First-principles data

[r²SCAN] tetragonal (P42/nmc) ZrO2 with Gd on 18.8% of the cation sites and compensating vacancies on 4.69% of the O sites, stress-free, one quasi-random Zr26Gd6O61 cell (remark: not checked against measurements; the tetragonal cell is distorted, and is tetragonal only on average; nearer to cubic than to tetragonal): mean optical permittivity = 4.87
[RPBE//r2SCAN+rVV10] Ge(100)-(2×1), with one H on each dimer atom, etch step (*Ge)GeF3 + HF(g) → *GeH + GeF4(g) (HF breaking the last Ge-Ge back bond; once the site has reacted with 2 HF), 1.28 nm² cell (remark: r2SCAN+rVV10 missed its lab check on barriers; a lower path may exist): activation barrier (from the adsorbed state) = 2.20 eV, transition-state energy (relative to the separated reactants) = 2.08 eV
[r²SCAN] Bi at the Cu(111)/Ru(0001) coincidence interface, one solute atom per 0.72 nm², with Ru strained -2.7% and -2.7% to fit a 13:12 surface-cell match at 16.1° rotation (remark: this method missed its lab check; an idealized interface, with no sites tried inside the Ru; the conductor would break within itself first): Rice-Wang change in the work of separation per solute atom (negative if embrittling) (solute on the Ru fracture surface) = -2.98 eV, change in the work of separation per area (solute on the Ru fracture surface) = -0.66 J/m²
[B3LYP-D4/C-PCM] second transition state in the aqueous cleavage of the Si-O bond of Si(C(CH3)3)(OH)2-OSiH3 (a cluster model of a low-k film or a silane's monolayer) by F⁻, 3 further explicit waters, etchant at 1 mol/L, associative path; at this point: Si-O breaks: Si-O distance (bond to the leaving group) = 2.272 Å, magnitude of the imaginary frequency = 168 cm-1
[ωB97M-V//ωB97X-D3(BJ)] gaseous Ru(C2H4)⁺, quartet, cation of: (ethylene)ruthenium (remark: the doublet is spin-contaminated, so the true gap may differ much): electronic energy of the doublet relative to the quartet = 0.50 eV
[r2SCAN-D4//ωB97X-D3(BJ)] gas-phase dissociation BCl2(NMe3) → BCl(NMe3) + Cl (remark: not checked against measurements): bond dissociation energy at 0 K = 4.68 eV
[ωB97M-V/SMD//B3LYP-D4 with 12 explicit outer waters and a learned potential's vibrations] aqueous conversion of [RuOF4(H2O)] (octahedral, triplet) to [RuOF4(H2O)] (octahedral, singlet) (remark: not checked against measurements; unsure by about 10 kJ/mol; spin-contaminated): standard Gibbs energy change at 25 °C = 8.0 kJ/mol
[B2GP-PLYP-D3(BJ)//ωB97X-D3(BJ)] the gas-phase ion-pair formation e⁻ + SiF4(NHMe2) → SiF3(NHMe2)⁺ + F⁻ + e⁻ (remark: not checked against measurements): thermochemical threshold energy at 0 K = 8.38 eV
[PBE0-D3(BJ)] gaseous GeH3Me: dipole moment = 0.72 D, HOMO energy = -8.91 eV, computed HOMO-LUMO gap = 8.70 eV, zero-point energy = 156.2 kJ/mol, standard entropy at 298 K = 269 J/(mol K), harmonic wavenumber of the strongest infrared band = 2141 cm-1
[transition-state theory on rev-vdW-DF2//r2SCAN+rVV10] bare TiN(100) slab, reaction [C5H7O2]* + MoCp2H2 → H* + [C5H7O2]MoH(C5H5)2* (MoCp2H2 = bis(cyclopentadienyl)dihydridomolybdenum) at a full inhibitor layer of acetylacetone (enol) (bound by Hacac → C5H7O2* + ½ H2; 3.4 per nm²), 1.78 nm² surface unit cell, gas-phase pressure of 10 Pa (remark: not checked against measurements; a structure isn't fully relaxed; from a constrained structure, not a true saddle; with estimated vibrations): log10 of the rate constant of the reaction from the adsorbed state in s⁻¹ (250 °C) = -46.8
[HSE06 at r2SCAN's lattice] monoclinic HfO2 in P21/c, Si on Hf's site, charge +1, C1 symmetry: mean distance from Si to 3 O neighbours (for the defect's Si) = 1.736 Å
[ωB97M-V/C-PCM//B3LYP-D4] F⁻-induced Si–Si bond scission in the silicon model cluster Si(SiH3)2(OH)–SiH3 in water, 6 additional explicit water molecules, 1 M etchant, associative mechanism (remark: this method missed its lab check; rough, as its top isn't a saddle): Gibbs energy barrier at 25 °C (largest rise from the reactants or any minimum reached first) = 57.9 kJ/mol, log10 of the Eyring rate per bond in s⁻¹ (25 °C, 1 mol/L of etchant) = 2.7
[r2SCAN+rVV10] amorphous Si4O5N2, reaction Si-N + H2O → Si-OH + H-N of one molecule with one Si-N bond, at one 1.76 Å bond picked as typical, with the attacked Si bonded to 3 O and 1 N, and the leaving N to 3 Si at angles of 111° and 119° to the bond, in the product (remark: a learned potential made the glass): Bader charge of the attacked Si = 3.24 e, Bader charge of the leaving N = -1.94 e, Bader charge of the molecule's O = -1.52 e, Bader charge of the transferred H = 0.45 e
[r2SCAN-D4//ωB97X-D3(BJ)] I-loss channel forming PtI⁻ in DEA to gaseous PtI2 (remark: not checked against measurements): thermochemical threshold energy at 0 K = 0.80 eV
[r2SCAN+rVV10//rev-vdW-DF2] surface reaction Ti(C2H5)Cl3(a) → TiCl3(a) + C2H5(a) over Al-terminated TiAl(110) (γ phase) (remark: the same calculation in rev-vdW-DF2 missed its lab check; the slab's lower magnetic state isn't used): activation barrier from the adsorbed reactant = 0.72 eV
[r2SCAN+rVV10] CF3 adsorbed on Ir(111), with a quarter layer of O in fcc hollows (2×2), coverage 0.98 per nm², intact (remark: a bond of the surface opens): shortest bond from adsorbate F to surface Ir = 2.34 Å, shortest bond from adsorbate C to surface O = 1.27 Å, largest change in C-F bond length on adsorption = 0.139 Å
[rev-vdW-DF2//r2SCAN+rVV10] clean ruthenium (0001) surface, reaction [C6H15O3Si]* + Hf(MeCp)2Me(OMe) → Me* + [C6H15O3Si]Hf(MeCp)2(OMe)* (Hf(MeCp)2Me(OMe) = methoxo(methyl)bis(methylcyclopentadienyl)hafnium) at a full inhibitor layer of trimethoxy(propyl)silane (bound by Si(nPr)(OMe)3 → SiC6H15O3* + ½ H2; 1.9 per nm²), A = 1.57 nm² per cell (remark: not checked against measurements): transition-state energy (relative to the separated reactants) = 1.59 eV, activation barrier (from the adsorbed state) = 2.27 eV, reaction energy (from the separated reactants to the adsorbed products) = 0.29 eV
[r2SCAN+rVV10] freestanding (011)-oriented monoclinic Hf0.5Zr0.5O2 (P21/c) thin film with a thickness of 8 cation layers, clean surfaces, Hf and Zr occupying alternate lattice planes (remark: not checked against measurements): surface stress along the cell's 5.11 Å edge (positive if tensile) = -1.54 N/m, surface stress perpendicular to the cell's 5.11 Å edge (positive if tensile) = 2.04 N/m, magnitude of the shear surface stress along the cell's 5.11 Å edge = 0.28 N/m
[r²SCAN] CuAu-I Ga0.5Al0.5As, Cu_Al, alloy with an ordered atomic arrangement: distance from the Cu atom to its nearest neighbour, As (charge 0) = 2.36 Å, displacement of the Cu atom from the lattice site (charge 0) = 0.05 Å, distance from the Cu atom to its nearest neighbour, As (charge -1) = 2.32 Å, displacement of the Cu atom from the lattice site (charge -1) = 0.15 Å, distance from the Cu atom to its nearest neighbour, As (charge -2) = 2.37 Å, displacement of the Cu atom from the lattice site (charge -2) = 0.01 Å
[r²SCAN] hexagonal aluminium nitride (AlN) in P63mc, hexagonal, wurtzite-type, sheared along [11-2-3] on (11-22) with the remaining stresses relaxed to zero: shortest Al-N distance (among the unstrained crystal's neighbours, at the highest stress) = 1.88 Å, longest Al-N distance (among the unstrained crystal's neighbours, at the highest stress) = 1.91 Å
[PBEsol + non-self-consistent spin-orbit coupling on rescaled r2SCAN geometries] tetragonal moly disilicide (MoSi2) in I4/mmm, tetragonal, free-standing 0.68 nm thick (110) film, 3 monolayers, 300 K, transport along [1-1-1] (remark: not checked against measurements): ballistic conductance per width (Fermi level shifted by -0.2 eV) = 6.47 G₀/nm, ballistic conductance per width (Fermi level shifted by -0.1 eV) = 5.63 G₀/nm, ballistic conductance per width (Fermi level shifted by +0.1 eV) = 4.50 G₀/nm, ballistic conductance per width (Fermi level shifted by +0.2 eV) = 3.70 G₀/nm
[RPBE on r2SCAN+rVV10 geometries] one Ti atom on free-standing pristine monolayer 1T-HfS2 (remark: not checked against measurements; assumes that the spin changes freely): barrier to pass through the sheet from where it lands = 2.95 eV
[PBE0-D3(BJ)/SMD//B3LYP-D4] the aqueous reaction Si(NH2)(NHSiH3)3 + H3PO4 → SiH3(NH2) + Si(NH2)(NHSiH3)2(OP(O)(OH)2), undissociated molecules at 1 mol/L in pure water, no explicit solvent (remark: checked against only a few measurements): Gibbs energy of reaction at 25 °C = -60.3 kJ/mol
[HSE06] orthorhombic disilicon dinitride oxide (Si2N2O) in Cmc21, orthorhombic, Zn_Si, charge 0, spin 1, about C1 symmetry, nucleus: Si with 1 O at 1.61 Å and 3 N at 1.71 to 1.73 Å, 1.73 Å from the atom with the most spin (remark: the isotropic part lacks core polarization): principal ²⁹Si hyperfine value (smallest in size) = 15.3 MHz, principal ²⁹Si hyperfine value (middle in size) = 15.6 MHz, principal ²⁹Si hyperfine value (largest in size) = 16.0 MHz